Within DFT (r2SCAN), InZrSeS (space group R3m) is found to have a resistivity × MFP, worst axis of 73.3 ×10⁻¹⁶ Ω m².
Sc4Pd7Ga6 (space group Im-3m) was studied in DFT (r2SCAN), where its absorptive part of the interband relative permittivity at 3 eV equals 10 and its absorptive part of the interband relative permittivity at 5 eV equals 7.8.